Simulation summary

Ga3AlBP5 (space group No. 160), uniaxial strain ε = -0.75% along [11-20] | PET-MAD-S 1.6+D3(BJ) (machine-learned potential) | volume per atom 18.2 Å3/atom
In2GaN3 (space group No. 164), at p = 15 GPa | GFN1-xTB (tight binding) | volume per atom 11.9 Å3/atom